DFT results

| formula | symmetry | functional | result |
|---|---|---|---|
| Ca2Cu7 | R-3m | DFT-r2SCAN | ρ 6.27 g/cc; energy relative to competing phases 8 meV atom⁻¹; atomization energy per atom 3.60 eV/atom; density of states at the Fermi level 0.46 per eV per atom |
| InAl2P3 | Cc | r2SCAN+rVV10 | ρ 3.31 g/cc; energy relative to competing phases 3 meV atom⁻¹; atomization energy per atom 4.07 eV/atom |
| Sr4Nb5O15 | C2/m | r2SCAN+rVV10 | ρ 5.49 g/cc; energy relative to competing phases -1 meV atom⁻¹; atomization energy per atom 6.69 eV/atom; density of states at the Fermi level 0.21 per eV per atom |
| YZr4N5 | I4/m | DFT-r2SCAN | ρ 6.97 g/cc; energy relative to competing phases 30 meV atom⁻¹; atomization energy per atom 7.01 eV/atom; density of states at the Fermi level 0.31 per eV per atom |
| Bi3InS6 | P2_1/m | optB86b-vdW | ρ 6.08 g/cc; energy relative to competing phases 17 meV atom⁻¹ |
| C15 CaPt2 | Fd-3m | DFT-r2SCAN | ρ 12.76 g/cc; energy relative to competing phases -99 meV atom⁻¹; atomization energy per atom 5.51 eV/atom; density of states at the Fermi level 0.68 per eV per atom |
| MgIrO4 | Cmmm | DFT-r2SCAN | ρ 7.18 g/cc; energy relative to competing phases 40 meV atom⁻¹; atomization energy per atom 4.83 eV/atom; density of states at the Fermi level 0.26 per eV per atom |
| LiHf3N4 | I4/mmm | DFT-r2SCAN | ρ 11.17 g/cc; energy relative to competing phases 13 meV atom⁻¹; atomization energy per atom 6.79 eV/atom; density of states at the Fermi level 0.13 per eV per atom |
| Mg2TiN2 | P-3m1 | r2SCAN+rVV10 | ρ 3.45 g/cc; energy relative to competing phases 77 meV atom⁻¹; atomization energy per atom 4.86 eV/atom; density of states at the Fermi level 0.32 per eV per atom |
| V4Zn5 | I4/mmm | DFT-r2SCAN | ρ 7.11 g/cc; energy relative to competing phases 17 meV atom⁻¹; atomization energy per atom 2.96 eV/atom; density of states at the Fermi level 0.55 per eV per atom |
| LaRh2GeP | P4/nmm | DFT-r2SCAN | ρ 8.47 g/cc; energy relative to competing phases 22 meV atom⁻¹; atomization energy per atom 5.50 eV/atom; density of states at the Fermi level 0.56 per eV per atom |
| Rb3In2Sb2 | Immm | r2SCAN+rVV10 | ρ 4.26 g/cc; energy relative to competing phases 24 meV atom⁻¹; atomization energy per atom 2.39 eV/atom; density of states at the Fermi level 0.30 per eV per atom |